Compound & Case & Method & Remark & Result \\
\hline
amorphous In-Ga-O with In:Ga = 1:1 & O atom (bonded to 1 In and 2 Ga; 3.05 Å from the defect) at an O vacancy (charge 0; the missing O was bonded to 1 In and 2 Ga; nearest metals Ga at 1.4 Å, In at 1.9 Å, Ga at 2.2 Å, In at 3.6 Å and Ga at 3.7 Å) & HSE06 on r2SCAN geometries & such values missed their lab check; a learned potential made the glass & ¹⁷O NMR quadrupolar coupling parameter C_Q 5.59 MHz \\
amorphous In-Ga-O with In:Ga = 2:1 & O atom (bonded to 2 In and 2 Ga; 3.83 Å from the defect) at an O vacancy (charge +2; the missing O was bonded to 1 In and 2 Ga; nearest metals Ga at 2.1 Å, In at 2.2 Å, Ga at 2.6 Å, Ga at 2.8 Å and In at 3.6 Å) & LAK on r2SCAN geometries & such values missed their lab check; a learned potential made the glass; includes a lasting rearrangement of the glass; the sign means little, as η is near 1 & ¹⁷O NMR quadrupolar coupling parameter C_Q 1.37 MHz \\
amorphous Ga-Zn oxide (Ga:Zn = 1:2) & O atom (bonded to 1 Ga and 3 Zn at 1.88 to 2.17 Å), defect-free, quenched sample 3 & r2SCAN with semicore states & such values missed their lab check; a learned potential made the glass & ¹⁷O NMR quadrupolar coupling parameter C_Q 4.88 MHz \\
amorphous Ga-Zn-O with Ga:Zn = 2:1 & O atom (bonded to 2 Ga and 1 Zn; 3.57 Å from the defect) at an O vacancy (charge +2; the missing O was bonded to 3 Ga; nearest metals Ga at 1.9 Å, Ga at 1.9 Å, Ga at 2.1 Å, Ga at 3.2 Å and Zn at 3.5 Å) & r²SCAN & such values missed their lab check; a learned potential made the glass; includes a lasting rearrangement of the glass & ¹⁷O NMR quadrupolar coupling parameter C_Q 5.07 MHz; quadrupolar asymmetry parameter η$_{Q}$ 0.31 \\
amorphous In-Ga oxide (In:Ga = 1:2) & O atom (bonded to 1 In and 2 Ga; to 1 In and 3 Ga without the defect; 2.74 Å from the defect) at interstitial H (charge +1; as a hydroxyl; nearest metals Ga at 2.5 Å, In at 2.6 Å, Ga at 2.6 Å, In at 2.7 Å and In at 2.9 Å) & LAK on r2SCAN geometries & such values missed their lab check; a learned potential made the glass & ¹⁷O NMR quadrupolar coupling parameter C_Q 4.57 MHz \\
amorphous In-Zn-O with In:Zn = 5:1 & O atom (bonded to 2 In and 2 Zn; 3.39 Å from the defect) at interstitial H (charge +1; as a hydroxyl; nearest metals In at 2.4 Å, In at 2.6 Å, Zn at 2.8 Å, In at 2.8 Å and In at 2.8 Å) & LAK on r2SCAN geometries & such values missed their lab check; a learned potential made the glass & ¹⁷O NMR quadrupolar coupling parameter C_Q 2.01 MHz \\
amorphous indium gallium zinc oxide with an atomic ratio of In:Ga:Zn = 2:1:3 & O atom (bonded to 1 In, 1 Ga and 1 Zn; 3.30 Å from the defect) at an O vacancy holding one H (charge -1; as H on metal; the missing O was bonded to 2 In and 2 Zn; nearest metals Zn at 1.8 Å, Zn at 1.9 Å, In at 2.4 Å, In at 3.1 Å and Zn at 3.5 Å) & LAK on r2SCAN geometries & such values missed their lab check; a learned potential made the glass; the structure isn't a minimum in HSE06; it may ionize in a larger cell; metals trap two of the electrons, and in HSE06 such forms are almost never as stable as charge +1 & ¹⁷O NMR quadrupolar coupling parameter C_Q 2.78 MHz \\
amorphous In-Ga-O with In:Ga = 3:1 & O atom (neighbours In at 2.13 Å (which has 5 O), In at 2.17 Å (6 O), In at 2.33 Å (4 O), In at 2.33 Å (6 O); 2.11 Å from the defect) at an O vacancy holding one H (charge -1; as H on metal; the missing O was bonded to 3 In and 1 Ga; nearest metals In at 1.9 Å, In at 2.0 Å, Ga at 2.1 Å, In at 2.7 Å and Ga at 3.7 Å) & HSE06 on r2SCAN geometries & such values missed their lab check; a learned potential made the glass; it may ionize in a larger cell; metals trap two of the electrons, and in HSE06 such forms are almost never as stable as charge +1; the sign means little, as η is near 1 & ¹⁷O NMR quadrupolar coupling parameter C_Q 1.67 MHz; quadrupolar asymmetry parameter η$_{Q}$ 0.99 \\
amorphous indium gallium zinc oxide with an atomic ratio of In:Ga:Zn = 1:2:1 & O atom (bonded to 3 In; 3.08 Å from the defect) at an O vacancy (charge 0; the missing O was bonded to 2 In, 1 Ga and 1 Zn; nearest metals Zn at 1.7 Å, In at 2.1 Å, In at 2.1 Å, Ga at 2.5 Å and In at 3.3 Å) & r²SCAN & such values missed their lab check; a learned potential made the glass & ¹⁷O NMR quadrupolar coupling parameter C_Q 5.22 MHz; quadrupolar asymmetry parameter η$_{Q}$ 0.52 \\
amorphous Ga-Zn-O with Ga:Zn = 1:1 & O atom (bonded to 4 Zn at 1.93 to 2.15 Å), defect-free, quenched sample 6 & LAK on r2SCAN geometries & such values missed their lab check; a learned potential made the glass & ¹⁷O NMR quadrupolar coupling parameter C_Q -3.27 MHz \\
amorphous-phase In$_{2}$O$_{3}$ & O atom (bonded to 3 In at 1.99 to 2.11 Å), defect-free, quenched sample 7 & LAK on r2SCAN geometries & such values missed their lab check; a learned potential made the glass & ¹⁷O NMR quadrupolar coupling parameter C_Q 5.20 MHz \\
amorphous indium gallium zinc oxide with an atomic ratio of In:Ga:Zn = 2:1:1 & O atom (bonded to 2 In, 1 Ga and 1 Zn; 2.86 Å from the defect) at interstitial H (charge -1; as H on metal; nearest metals In at 1.8 Å, In at 2.1 Å, In at 2.8 Å, Ga at 3.1 Å and In at 3.2 Å) & r²SCAN & such values missed their lab check; a learned potential made the glass; usually not the lowest form at this charge & ¹⁷O NMR quadrupolar coupling parameter C_Q -3.32 MHz; quadrupolar asymmetry parameter η$_{Q}$ 0.49 \\